Calculated properties

Calculations on randomly placed Al atoms on W sites in tungsten (space group Im-3m, No. 229) (N_defects/N_sites = 3.0/100) with DFT-PBEsol yield a density of states at the Fermi level of 0.42 states/(eV atom).
Calculations on an O atom (neighbours Ga at 1.92 Å (which has 5 O), In at 2.17 Å (6 O), In at 2.20 Å (5 O), In at 2.32 Å (5 O)) in a-InGaZnO (In:Ga:Zn = 3:2:1) (non-defective cell, melt-quench realization 1) with r2SCAN ΔSCF (remark: not checked against measurements; a learned potential made the glass) yield a ΔBE(O 1s) relative to the O mean in the defect-free film of -0.06 eV.